Computed values

dissociation of adsorbed SiCl3F into adsorbed SiCl3 and an adsorbed F atom on Si-terminated PtSi(011) (axes b < a < c); rev-vdW-DF2; breaking F-Si bond distance at the TS: 1.79 Å; absolute value of the transition-state imaginary frequency, frozen slab: 128 1/cm; net charge on the adsorbate at the saddle point (Bader partitioning): -0.50 e; ΔE_ZPE‡ for the forward reaction: -0.05 eV